Computed values

When a (100)-oriented surface of cesium lead bromide (Cs₂PbBr₄) in C2/m, #12 (d_slab = 12.5 Å) is calculated with LDA, the VBM depth below vacuum is 5.6 eV.

We ran SG4 on Au replacing Ag (Au_Ag) (next to 10 Ag and 2 Pd) in Pd-Ag compound Pd₂Ag₇ in P3̄1m, #162 (site fraction 1/21) (remark: doubtful) and found that its N(E) within ~0.4 eV of EF is 0.359 states/eV per atom.

When Ga2SiTe in I-42d is calculated with LDA (remark: doubtful: it includes the strain energy of another functional's geometry), the formation energy is -0.1 eV/atom.

We ran PET-OMAD-S (machine-learned potential) on MgZnSi2Sb2As2 in C2 and found that its formation energy is -0.1 eV/atom.

When Sc5Hf3N8 in R-3m is calculated with HSE06, the N(E) within ~0.4 eV of EF is 0.162 states/eV per atom.

We ran r2SCAN+rVV10 on a neutral Ca interstitial in K2CaSn2S4 in C2/m (27-atom cell) and found that its calculated widest DOS gap near the Fermi level EF is 1.311 eV and its calculated occupied-unoccupied gap is 1.311 eV.

When a neutral Ru vacancy in CaRu2P2 in I4/mmm (25-atom cell, from the pure elements) is calculated with SOGGA (remark: doubtful: it includes the strain energy of another functional's geometry), the formation energy E_f is 2.2 eV.

We ran r2SCAN on calcium tin oxide (Ca₆Sn₂O) in P3̄m1, #164 and found that its calculated occupied-unoccupied gap is 0.185 eV.

We ran PBEsol on platinum copper germanide (Pt₂Cu₅Ge) in Pbam, #55 and found that its N(E) within ~0.4 eV of EF is 0.329 states/eV per atom.

We ran HSE06 on scandium indium gallium nitride (Sc₂In₃GaN₆) in C2/m, #12 and found that its calculated widest DOS gap near the Fermi level EF is 1.468 eV and its calculated occupied-unoccupied gap is 1.468 eV.

When a neutral N-site vacancy (V_N) in zirconium nitride (Zr₃N₂) in Immm, #71 (35-atom cell, Zr-rich growth conditions) is calculated with r2SCAN+SOC, the formation energy E_f is 0.1 eV.

When a (100)-oriented surface of Ag-Ga-Al compound Ag₂GaAl₆ in C2/m, #12 (d_slab = 4.2 Å) is calculated with PBEsol (remark: doubtful), the N(E) within ~0.2 eV of EF is 0.575 states/eV per atom.

When a (112̄0)-oriented film of mercury zinc sulfide (HgZn₂S₃) (~8 Å thick, indexed on the ordered crystal's axes, outermost S replaced by Se) is calculated with PBEsol, the VBM depth below vacuum is 5.8 eV.

We ran MN12-SX on Al2 Cd1 Cu4 Te8 Zn1 in Amm2, #38 and found that its calculated band-gap energy is 0.0 eV.

We ran r2SCAN on a neutral C vacancy (site 3 of 5) in Zr2Ta2WC5 in Cm (30-atom cell, from the pure elements) and found that its formation energy E_f is 1.1 eV.

We ran HSE06 on a (110)-oriented surface of Ti-Pd-Ag compound Ti₂Pd₃Ag in P4/mmm, #123 (d_slab = 8.0 Å) (remark: doubtful: it includes the strain energy of another functional's geometry) and found that its surface energy is 1.6 J/m².

We ran LDA on the Nb-Ir-Al compound Nb₂IrAl₃ in P6₃/mmc, #194 (remark: doubtful: it includes the strain energy of another functional's geometry) and found that its formation energy is -0.6 eV/atom.

We ran MS0 on magnesium copper indium telluride (MgCuInTe₃) in Cm, #8 (remark: doubtful) and found that its hole eff. mass (directional harmonic avg.) is 0.269 m_0.

We ran LDA on W2Sn2S7Se in Cm and found that its N(E) within ~0.4 eV of EF is 0.414 states/eV per atom.

We ran r2SCAN on Cr replacing W (Cr_W) (site 1 of 3) in Nb-W-Mo compound Nb₃W₃Mo in Cm, #8 (site fraction 1/12) and found that its N(E) within ~0.4 eV of EF is 0.607 states/eV per atom.

We ran r2SCAN on Zn replacing Ga (Zn_Ga) (10-fold site) in Y-Ru-Ga compound YRuGa₃ in Pm3̄m, #221 (site fraction 1/18) and found that its substitution energy is 0.5 eV.

When Ga replacing Nb (Ga_Nb) in hexagonal NbB₂ (6.25% Ga-doped) is calculated with r2SCAN+D3(BJ), the N(E) within ~0.4 eV of EF is 0.320 states/eV per atom.

We ran PET-MAD-S 1.6 (machine-learned potential) on cesium aluminum telluride (CsAlTe₂) in C2/c, #15 and found that its frequency of the lowest Γ-point optical mode (negative values denote imaginary frequencies) is 25.95 cm-1.

We ran PBEsol on Ge1 Se2 in P4₁2₁2, #92 and found that its hole eff. mass (directional harmonic avg.) is 0.595 m_0.

When a (110)-oriented film of Ge1 Pt1 Ru3 Si3 (thickness ~11 Å, Pb replacing the outermost Si atoms) is calculated with PBEsol, the WF is 4.0 eV.

We ran HSE03 on a (100)-oriented surface of Co-Pt compound CoPt₅ in Cmmm, #65 (d_slab = 7.7 Å) (remark: doubtful: the cells may be in different spin or electronic states, so their differences needn't come from the stated change) and found that its WF is 5.3 eV.

When the Co-Pd compound CoPd in Pmma, #51 is calculated with r2SCAN, the average volume per atom is 13 Å^3/atom.

When SrLa5Au6 in Cmmm is calculated with SG4, the N(E) within ~0.4 eV of EF is 0.856 states/eV per atom.

When MnWFeB2 in Cmmm is calculated with PBEsol, the formation energy is -0.4 eV/atom.

We ran PBEsol on Br replacing C (Br_C) in cubic ZrC (site fraction 1/16) and found that its substitution energy is 1.5 eV.

We ran PBEsol on francium potassium aluminum chloride (Fr₂KAlCl₆) in Fm3̄m, #225 (remark: doubtful) and found that its hole eff. mass (directional harmonic avg.) is 2.359 m_0.

We ran HSE06+D3(BJ) on Al1 Ga1 I2 S2 in Pc, #7 and found that its hole eff. mass (directional harmonic avg.) is 0.720 m_0, its polycrystalline shear modulus in the Voigt-Reuss-Hill approximation is 14.14 GPa, its isotropic Young's modulus in the Voigt–Reuss–Hill (VRH) scheme is 34.84 GPa, its ω_max(Γ) of the simulation cell is 445.4 cm-1, its mixing energy relative to GaSI and AlSI in the Pmn21 structure is 0.676 meV per atom and its VRH Poisson's ratio is 0.232.